## FeO (space group I4/mmm)
UppASD on a fit to orders in HSE06 results
Néel temperature that the spin dynamics takes: 330 K
width of the highest magnons' line at 300 K: 4.1 THz